{"compound": "As1 Cs2 Tl1", "space_group": "P2_1/m, #11", "method": "HSE06", "E_f [eV/atom]": -0.35}
{"compound": "Br6 Hg1 Rb1 Sc1", "space_group": "P312, #149", "method": "optPBE-vdW", "remark": "doubtful: it includes the strain energy of another functional's geometry", "E_f [eV/atom]": -1.56}
{"compound": "CsCl-type LaAg", "space_group": "Pm-3m, #221", "method": "PBEsol", "E_f [eV/atom]": -0.22}
{"compound": "Pt1 Se5 Ta1", "space_group": "Cmcm, #63", "method": "r2SCAN", "remark": "doubtful: it includes the strain energy of another functional's geometry", "E_f [eV/atom]": -0.60}
{"compound": "Bi1 Br6 Cd1 Cs1", "space_group": "P312, #149", "method": "r2SCAN+D3(BJ)-ATM+SOC", "remark": "doubtful: it includes the strain energy of another functional's geometry", "E_f [eV/atom]": -1.32}
{"compound": "Pb3S2Se", "space_group": "Immm", "method": "SevenNet-0 (machine-learned potential)", "E_f [eV/atom]": -0.55}
{"compound": "I6 Na2 Te1", "space_group": "R-3, #148", "method": "r2SCAN+D3(BJ)", "E_f [eV/atom]": -0.99}
{"compound": "ordered Hg0.5Mg0.5Te", "space_group": "R3m, #160", "method": "r2SCAN", "E_f [eV/atom]": -0.62}